First-principles data

Formula; Symmetry; Case; Theory; Remark; E_vac − EF [eV]
BaIrPdO₆; P312; (11-20) surface plane, 5.2 Å thick film; PBEsol; -; 5.93
TaMo₄S₁₀; Cm; two-dimensional structure, 1-layer slab; rev-vdW-DF2; -; 5.89
BaPd₂Au; R-3m; (10-10) surface plane, 4.0 Å thick film; r²SCAN+SOC; -; 3.22
CrNiP; Pnma; (001) surface, 6.7 Å film; HSE06; "not the ground state; doubtful"; 4.32
Mg₆AgAl; I4/mmm; (100) surface plane, 11.2 Å thick film; SG4; -; 3.69
PuNiC₂; Amm2; (010) surface plane, 4.5 Å thick film; vdW-DF-cx+SOC; -; 3.76
AgSbGa₂S₅; -; Ru_Sb in a sheet, site fraction 1/4; r2SCAN; doubtful; 3.99
NbMoSe₃Te; Pmn2₁; two-dimensional structure, 1-layer slab; r²SCAN+rVV10; doubtful; 5.61
La₂NiAu₂; C2/m; (010) surface plane, 6.0 Å thick film; PBEsol; -; 3.32
Ti₃Nb₂Al₂; R-3m; (0001) surface plane, 20.0 Å thick film; PBEsol; -; 3.25
Mo3Pt2N; P4132; (001) surface, 8.5 Å film; TASK; -; 4.18
MoSi2; -; (101) film, about 12 Å thick, with As for the outermost Si; HSE06; -; 4.75
epsilon-Ti2N; P42/mnm; (101) surface, 10.2 Å film; HSE06; -; 2.99
TiCo3; I4/mmm; (100) surface, 3.6 Å film; r2SCAN; doubtful; 3.69
FeCo4Al3; P4/mmm; (110) surface, 4.0 Å film; PBEsol; -; 4.76
SrRhZnIn; R3m; (11-20) surface plane, 8.8 Å thick film; HSE06; -; 3.39
ZrCoSi; Pnma; (100) surface plane, 12.8 Å thick film; HSE06; -; 4.78
Ag₂Cu₃; -; thin film exposing the (101) face, about 8 Å thick, with indium in place of the outermost silver; HSE12; doubtful; 4.06
Ba₄SnP; P4/mmm; (101) surface plane, 4.6 Å thick film; HSE06; -; 1.95
Zr₂CrZn; P4/mmm; (110) surface plane, 6.9 Å thick film; HSE06; -; 4.17
ZrTi₂In₅; I4/mmm; (100) surface plane, 8.5 Å thick film; r2SCAN; -; 4.26
HfPdNiAl; P-6m2; (11-20) surface plane, 6.2 Å thick film; HSE06; -; 4.37
Cu₂AlTeSe₂; Cmc2₁; (100) surface plane, 11.8 Å thick film; vdW-DF2; -; 5.54
Ti₂IrGe₂; P4/mnc; (100) surface plane, 12.8 Å thick film; r²SCAN+SOC; -; 3.97
Ta₆Nb; -; thin film exposing the (100) face, ~10 Å slab cut parallel to {210} of the cubic parent structure, with V occupying the outermost Ta sites; HSE06; -; 4.20
NbWSnS₆; -; two-dimensional structure; HSE06; -; 5.95
NiHfAs₂; Pnma; (001) surface plane, 13.0 Å thick film; TASK; -; 4.57
MgY₂Rh₃; P-3m1; (10-10) surface plane, 12.1 Å thick film; rev-vdW-DF2; -; 3.79
FeCuO3; R-3; (0001) surface, 18.2 Å film; PBEsol; not the ground state; 5.33
Mg2YAs2; P-3m1; (10-11) surface, 13.1 Å film; HSEsol; -; 2.39
SrBiSe₂F; -; Si_Bi in a sheet, site fraction 1/4; optPBE-vdW; doubtful; 4.71
Ti₄TaAl₅; P4/mmm; (110) surface plane, 7.9 Å thick film; PBEsol; -; 4.14